HSE06 run on LaPtGeSi [P21/m], (110) surface, 9.0 Å film (remark: doubtful: it includes the strain energy of another functional's geometry) finished: surface energy = 1.4 J/m2
r2SCAN run on MnFe2Ni2(0001) surface [R-3m], 4.0 Å thick finished: net moment = 2.4 μB/atom
PBEsol run on TiCrIr6 [P-6m2], Ni substituting for Ir (site 2 of 2), 1 in 18 finished: substitution energy = 0.4 eV
r²SCAN+D3(BJ) run on InBi2Te4 [R-3m], neutral Te_In defect, 28-atom host supercell finished: density of states within about 0.4 eV of the Fermi level = 0.333 states/eV per atom
optPBE-vdW run on Ti2Ag [I4/mmm], Sn_Ti defect, 1-in-18 replacement finished: density of states within about 0.4 eV of the Fermi level = 0.874 states/eV per atom
LDA run on Hg3ZnS4, (010)-oriented slab, ~8 Å thick, indexed on the ordered crystal's axes finished: calculated band gap = 1.0 eV
HSE06 run on InGa6As7 [Cm] finished: calculated widest gap near the Fermi level = 0.898 eV, calculated gap between filled and empty levels = 0.898 eV
HSE06 run on MoAl5 [P6322], In substituting for Al (site 2 of 3), 1 in 30 (remark: doubtful: it includes the strain energy of another functional's geometry) finished: substitution energy = 1.2 eV
PBEsol run on Ta3Nb2CN4 [P3m1], neutral V_N defect (site 4 of 4), 40-atom host supercell finished: density of states within about 0.4 eV of the Fermi level = 0.270 states/eV per atom
PBEsol+D3 run on Ga2Te5 [Cmc21], sheet, 2 layers (remark: doubtful) finished: ionization energy = 4.7 eV
r2SCAN run on WMo4S4Se6, free-standing 2D crystal finished: calculated widest gap near the Fermi level = 1.629 eV, calculated gap between filled and empty levels = 1.629 eV
MACE-MPA-0+D3(BJ) (machine-learned potential) run on promethium(III) oxide [P-3m1], neutral V_O defect (4-fold site), supercell of 30 atoms, under oxygen-rich conditions finished: defect formation energy = 6.0 eV
PET-MAD-S 1.6 (machine-learned potential) run on MoP [P-6m2], Zn substituting for Mo, 1 in 27 finished: substitution energy = 2.4 eV
HSE12s run on WPd4Au [Pmmm] finished: density of states within about 0.4 eV of the Fermi level = 0.410 states/eV per atom
HSE06 run on Cd4HgSeTe4(010) surface [Cm], 9.1 Å thick finished: calculated smallest direct gap = 1.897 eV
SCAN run on Ba2ZnNSb [P21/m] (remark: doubtful: it includes the strain energy of another functional's geometry) finished: energy of formation = -0.9 eV/atom